Computed values

PBE predicts that the (101̄0) surface of HfTa₂C₃ (space group P3̄m1) (film 5.5 angstroms in thickness) (remark: doubtful: it includes the strain energy of another functional's geometry) has a γ_surf of 3.87 J/m². PET-OMat-S (machine-learned potential) gives the (010) surface of CoNiCu (space group Imm2) (8.8 Å film) a γ_surf of 2.17 J/m². Experiment gives CdO (Fm-3m) a mean surface energy of 0.5 J/m² (rough surface enthalpy from heat of dissolution of powder, heat of solution calorimetry). PBE predicts that the (001) surface of CdO (space group Fm3̄m) (film 9.6 angstroms in thickness) has a γ_surf of 0.54 J/m². PBE gives the (11-20) surface of MgZnO2 (space group P3m1) (4.9 Å film) a γ_surf of 1.13 J/m². PBEsol predicts that the (11-20) surface of KCaCO3F (space group P-6m2) (10.2 Å film) has a γ_surf of 0.45 J/m². LDA gives the (10-10) surface of Pb5Sb (space group R32) (3.4 Å film) (remark: doubtful: it includes the strain energy of another functional's geometry) a γ_surf of 0.59 J/m². PBE gives the (11-20) surface of In4AlAs2Sb3 (space group R3m) (9.0 Å film) a γ_surf of 0.37 J/m². PBE gives the (112̄0) surface of TaPbSe₂ (space group P6̄m2) (film 3.5 angstroms in thickness) a γ_surf of 0.70 J/m². PET-MAD-S 1.6 (machine-learned potential) gives the (112̄0) surface of ordered CdS₀.₂Te₀.₈ (space group R3m) (film 4.6 angstroms in thickness) a γ_surf of 0.23 J/m². r²SCAN predicts that the (100) surface of delta-Ni₂Si (film 7.5 angstroms in thickness) (remark: doubtful: it includes the strain energy of another functional's geometry) has a γ_surf of 1.96 J/m². r²SCAN gives the (001) surface of rock-salt MgS (space group Fm-3m) (10.4 Å film) (remark: doubtful: it includes the strain energy of another functional's geometry) a γ_surf of 0.49 J/m². PBEsol gives the (100) surface of LiGaSSe (space group Pmn2₁) (film 3.9 angstroms in thickness) a γ_surf of 0.27 J/m². LDA gives the (110) surface of zinc-blende CdTe (space group F4̄3m) (film 9.4 angstroms in thickness) (remark: doubtful: it includes the strain energy of another functional's geometry) a γ_surf of 0.33 J/m². Experimentally, SiO2 (quartz, P3121) has a mean surface energy of 0.78 J/m² (powder). PW91 gives the (0001) surface of alpha-quartz SiO₂ (space group P3₁21) (film 5.5 angstroms in thickness) (remark: doubtful: it includes the strain energy of another functional's geometry) a γ_surf of 2.16 J/m². PBEsol predicts that the (100) surface of LiSbTe₂ (space group P4̄2₁m) (film 7.3 angstroms in thickness) has a γ_surf of 0.29 J/m². PBEsol gives the (101̄0) surface of HfN (space group P6₃/mmc) (film 8.2 angstroms in thickness) (remark: doubtful: it includes the strain energy of another functional's geometry) a γ_surf of 2.42 J/m². MEAM (force field) predicts that the (110) surface of B2 NiMn (film 6.1 angstroms in thickness) has a γ_surf of 1.34 J/m². LDA gives the (100) surface of Ga₅NP₃As (space group Imm2) (film 7.5 angstroms in thickness) (remark: doubtful: it includes the strain energy of another functional's geometry) a γ_surf of 0.88 J/m². MACE-MPA-0 (machine-learned potential) predicts that the (110) surface of KIn₃ (space group Fm3̄m) (film 8.0 angstroms in thickness) has a γ_surf of 0.22 J/m². PET-OMat-S (machine-learned potential) gives the (110) surface of FeCoNiAl (space group P4mm) (film 6.1 angstroms in thickness) a γ_surf of 1.83 J/m². PBEsol predicts that the (111) surface of Mg3Bi (space group Pm-3m) (10.5 Å film) has a γ_surf of 0.54 J/m². PBE predicts that the (110) surface of InAlN2 (space group I-42d) (10.0 Å film) (remark: doubtful: it includes the strain energy of another functional's geometry) has a γ_surf of 1.82 J/m². PBE+D3(BJ) predicts that the (112̄0) surface of CuPt-ordered In₀.₅Al₀.₅P (film 10.0 angstroms in thickness) (remark: doubtful: it includes the strain energy of another functional's geometry) has a γ_surf of 0.96 J/m². MACE-MPA-0 (machine-learned potential) predicts that the (010) surface of Li2GaAlO4 (space group C2/m) (5.8 Å film) has a γ_surf of 1.54 J/m². Measurements on Pd (fcc, Fm-3m) find a mean surface energy of 2.1 J/m². PET-OMat-S (machine-learned potential) predicts that the (0001) surface of hcp Pd (film 9.1 angstroms in thickness) has a γ_surf of 1.20 J/m². r²SCAN predicts that the (010) surface of FeB-type YNi (film 4.1 angstroms in thickness) (remark: doubtful: it includes the strain energy of another functional's geometry) has a γ_surf of 1.32 J/m². PBEsol predicts that the (110) surface of NiRu (space group P4/mmm) (film 9.0 angstroms in thickness) has a γ_surf of 2.94 J/m². In experiments on the (110) surface of GaAs (F-43m), the surface energy is 0.86 J/m² (zinc-blende, (110) face). MACE-MPA-0 (machine-learned potential) gives the (110) surface of cubic GaAs (film 10.1 angstroms in thickness) a γ_surf of 0.58 J/m². PBEsol gives the (001) surface of Hf₃C₂N (space group I4/mmm) (film 20.6 angstroms in thickness) a γ_surf of 2.01 J/m². r²SCAN predicts that the (100) surface of tetragonal SrHfO3 (space group I4/mcm) (5.7 Å film) (remark: doubtful: it includes the strain energy of another functional's geometry) has a γ_surf of 1.30 J/m². PBEsol gives the (110) surface of TaTe₄ (space group P4/mcc) (film 13.8 angstroms in thickness) a γ_surf of 0.28 J/m². LDA predicts that the (0001) surface of Pt₂Si₃ (space group P6₃/mmc) (film 6.1 angstroms in thickness) (remark: doubtful: it includes the strain energy of another functional's geometry) has a γ_surf of 1.42 J/m².